First-principles data

[SOGGA] MgNi2Ga (P42/mmc): density of states within about 0.4 eV of the Fermi level = 0.532 states/eV per atom
[DFT-HSE06] AlB2-type ZrB2 (P6/mmm), +2% uniaxial strain along [0001]: density of states within about 0.2 eV of the Fermi level = 0.080 states/eV per atom, energy relative to the unstrained cell = 5.325 meV/atom, uniaxial stress, positive in tension = 8.299 GPa